First-principles data

Crystal & Symmetry & Case & Functional & Remark & Surface energy [J/m²] \\
\hline
Cu$_{4}$Ni$_{5}$ & I4/mmm & (001)-oriented surface, t$_{film}$ = 5.2 Å & r2SCAN meta-GGA & - & 2.18 \\
Fe4PtNi & Pmmm & (110) surface, 4.2 Å film & DFT-LDA & doubtful: it includes the strain energy of another functional's geometry & 2.72 \\
Ag$_{2}$GaZn$_{8}$ & C2/m & (100)-oriented surface, t$_{film}$ = 13.4 Å & HSE06 hybrid DFT & doubtful: it includes the strain energy of another functional's geometry & 0.94 \\
GeRh$_{2}$ & Pnma & (100)-oriented surface, t$_{film}$ = 8.1 Å & DFT (PBEsol) & - & 2.06 \\
Pd$_{2}$S$_{2}$Y$_{7}$ & Imm2 & (010)-oriented surface, t$_{film}$ = 14.9 Å & PET-OMat-S (machine-learned potential) & - & 1.17 \\
MoTa$_{7}$ & I4/mmm & (100)-oriented surface, t$_{film}$ = 6.9 Å & SevenNet-0 (machine-learned potential) & - & 2.40 \\
Ag$_{3}$Cu$_{2}$ & P4/mmm & (101)-oriented surface, t$_{film}$ = 11.1 Å & DFT (PBEsol) & - & 1.39 \\
Co$_{3}$IrNi & R3m & (11$\bar{2}$0)-oriented surface, t$_{film}$ = 7.7 Å & BEEF-vdW & doubtful: it includes the strain energy of another functional's geometry & 2.33 \\
BaPtTi & P4/nmm & (100)-oriented surface, t$_{film}$ = 11.3 Å & r2SCAN meta-GGA & - & 1.01 \\
GaHf$_{5}$ & Cmmm & (010)-oriented surface, t$_{film}$ = 19.6 Å & DFT-LDA & doubtful: it includes the strain energy of another functional's geometry & 2.12 \\
CHf$_{2}$N & I4$_{1}$/amd & (001)-oriented surface, t$_{film}$ = 9.1 Å & PET-OMat-S (machine-learned potential) & - & 1.39 \\
alpha-quartz GeO2 & P3121 & (10-11) surface, 3.4 Å film & MACE-MPA-0 (machine-learned potential) & - & 1.06 \\
BaZn2Al & R-3m & (11-20) surface, 8.8 Å film & GAM & doubtful: it includes the strain energy of another functional's geometry & 0.64 \\
Zr2Ta3Ge4 & P21/c & (010) surface, 13.9 Å film & HSE12 & doubtful: it includes the strain energy of another functional's geometry & 2.33 \\
BaGaPd$_{2}$ & R$\bar{3}$m & (11$\bar{2}$0)-oriented surface, t$_{film}$ = 4.4 Å & r2SCAN meta-GGA & - & 0.91 \\
DyCu2Si2 & I4/mmm & (100) surface, 7.8 Å film & SevenNet-l3i5 (machine-learned potential) & - & 1.50 \\
Co$_{2}$IrW & Cmcm & (110)-oriented surface, t$_{film}$ = 9.1 Å & mBEEF & doubtful: it includes the strain energy of another functional's geometry & 2.50 \\
Nb2Si & I4/mcm & (101) surface, 5.9 Å film & r2SCAN meta-GGA & - & 2.49 \\
AgTeSe4 & P2/c & (110) surface, 4.0 Å film & WC & doubtful: it includes the strain energy of another functional's geometry & 0.16 \\
Pb$_{2}$SeTe & Pmmn & (100)-oriented surface, t$_{film}$ = 13.3 Å & PET-OMat-S (machine-learned potential) & - & 0.24 \\
GaGePt$_{2}$Y & P4/nmm & (100)-oriented surface, t$_{film}$ = 8.3 Å & HSE06 hybrid DFT & doubtful: it includes the strain energy of another functional's geometry & 1.25 \\
CoPt4 & R-3m & (10-11) surface, 4.7 Å film & DFT (PBEsol) & - & 2.09 \\
C$_{3}$Si$_{2}$Ta & P3m1 & (11$\bar{2}$0)-oriented surface, t$_{film}$ = 4.2 Å & PET-OMat-S (machine-learned potential) & - & 1.21 \\
CuO$_{6}$RuSr$_{2}$ & I4/m & (100)-oriented surface, t$_{film}$ = 7.9 Å & r2SCAN meta-GGA & doubtful & 0.94 \\